Simulation summary

TaGa2 [Pnma] / r2SCAN / lowest intraband plasma frequency over all polarization directions 2.74 eV / highest Drude plasma frequency along any direction 3.47 eV / a-axis plasma energy ħω_p 3.47 eV / plasma energy along the b direction 3.31 eV / plasma frequency ω_p along c 2.74 eV / Fermi velocity (RMS average) 4.42 10⁵ m/s
shandite Sn₂Co₃S₂ / r2SCAN / lowest intraband plasma frequency over all polarization directions 1.31 eV / highest Drude plasma frequency along any direction 1.33 eV / a-axis plasma energy ħω_p 1.33 eV / plasma energy along the b direction 1.33 eV / plasma frequency ω_p along c 1.31 eV / Fermi velocity (RMS average) 2.08 10⁵ m/s
SnSc₂Sb [Cmcm] / r2SCAN / lowest intraband plasma frequency over all polarization directions 1.83 eV / highest Drude plasma frequency along any direction 3.41 eV / a-axis plasma energy ħω_p 1.83 eV / plasma energy along the b direction 2.22 eV / plasma frequency ω_p along c 3.41 eV / Fermi velocity (RMS average) 4.09 10⁵ m/s
Nb₃Te₂ [I4/mmm] / r2SCAN / lowest intraband plasma frequency over all polarization directions 1.22 eV / highest Drude plasma frequency along any direction 4.90 eV / a-axis plasma energy ħω_p 4.90 eV / plasma energy along the b direction 4.90 eV / plasma frequency ω_p along c 1.22 eV / Fermi velocity (RMS average) 5.50 10⁵ m/s
Cu₆Li [R-3] / r2SCAN / lowest intraband plasma frequency over all polarization directions 7.48 eV / highest Drude plasma frequency along any direction 7.53 eV / a-axis plasma energy ħω_p 7.48 eV / plasma energy along the b direction 7.48 eV / plasma frequency ω_p along c 7.53 eV / Fermi velocity (RMS average) 9.42 10⁵ m/s
Bi₂TiH [R3m] / r2SCAN / lowest intraband plasma frequency over all polarization directions 0.68 eV / highest Drude plasma frequency along any direction 6.97 eV / a-axis plasma energy ħω_p 6.97 eV / plasma energy along the b direction 6.97 eV / plasma frequency ω_p along c 0.68 eV / Fermi velocity (RMS average) 7.57 10⁵ m/s
Sc₅SbSe₄ [Immm] / r2SCAN+rVV10 / lowest intraband plasma frequency over all polarization directions 3.98 eV / highest Drude plasma frequency along any direction 5.21 eV / a-axis plasma energy ħω_p 4.51 eV / plasma energy along the b direction 5.21 eV / plasma frequency ω_p along c 3.98 eV / Fermi velocity (RMS average) 5.53 10⁵ m/s
HoWC2 [Pnma] / r2SCAN / lowest intraband plasma frequency over all polarization directions 2.54 eV / highest Drude plasma frequency along any direction 3.86 eV / a-axis plasma energy ħω_p 2.54 eV / plasma energy along the b direction 3.86 eV / plasma frequency ω_p along c 3.35 eV / Fermi velocity (RMS average) 4.44 10⁵ m/s